Calculated properties

Task: estimate the DFT-PBE result for Ag2ClBr in R-3m, no. 166 (-3% biaxial strain in the (0001) plane).
Answer: perpendicular strain ε_⊥ along the (0001) normal 4.351 %

Task: estimate the DFT-PBE result for Zn6S4SeTe in P3m1, no. 156.
Answer: E_f -0.7 eV/atom

Q: What does DFT-r2SCAN give for Cd5S3Se2 in R3m, no. 160 (+1% biaxial strain in the (0001) plane)?
A: The lowest zone-centre optic mode frequency (negative when imaginary) is 25.69 cm^-1.

Task: estimate the HSE03 result for NaMgF3 in Pnma (+4.5% uniaxial strain along [100], other dimensions held).
Answer: computed band gap E_g 8.6 eV